DFT results

DFT (PBEsol) gives the Σ3 (112)[1-10] symmetric tilt CSL boundary in CsCl-type RuAl with Al substituted by S (one impurity atom per 0.87 nm²) (remark: not checked against measurements) a segregation energy from a substitutional site in bulk RuAl (negative if bound) (most stable site) of -0.25 eV.